Computed values

Task: estimate the DFT (PBE) result for the (110) surface of B2 WMo (Pm-3m) (13.5 Å film).
Answer: vacuum work function 4.7 eV

Q: What does PW91 give for the As_Se defect in a sheet of VSe₂ (7.14% As-doped) (remark: doubtful)?
A: The vacuum work function is 5.3 eV.